alpha-strontium cyanamide; DD-r2SCANH; calculated width of the largest electronic gap close to E_F 6.276 eV; calculated HOMO-LUMO gap 6.276 eV
Ba3NiN2O (space group P4/mmm), P_N, substituted fraction x = 1/8; B3LYP (remark: doubtful: the cells may be in different spin or electronic states, so their differences needn't come from the stated change); calculated width of the largest electronic gap close to E_F 1.903 eV; calculated HOMO-LUMO gap 1.903 eV; total spin magnetic moment of the cell 4 Bohr magnetons